Computed values

Calculations on an O atom (bonded to 3 In; 3.30 Å from the defect) at an O vacancy (charge +2; the missing O was bonded to 4 In; nearest metals In at 2.2 Å, In at 2.5 Å, In at 2.6 Å, In at 2.7 Å and In at 3.1 Å) in In-Ga-Zn oxide (amorphous, 3:1:1 metal atomic ratio) with r²SCAN (remark: not checked against measurements; a learned potential made the glass; without the cell's charged background, about 0.2 eV higher per unit of positive charge; with the core hole its sign may differ) yield an initial-state O 1s binding-energy shift (relative to its element's mean in the defect-free film) of 0.06 eV and an initial-state O 1s binding-energy shift (relative to the same atom without the defect) of 0.21 eV.
With rev-vdW-DF2, we obtain for solid Mn(C17H23)2 (C17H23 has SMILES CC(C)(C)c1c[c-](C(C)(C)C)c2ccccc12) (crystalline molecular solid, P21/c symmetry, primitive-cell Z = 4) a mean Mn-C bond length of 2.385 Å, a shortest intermolecular C-H contact of 2.54 Å, a shortest intermolecular H-H contact of 2.02 Å and a shortest intermolecular C-C contact of 3.62 Å.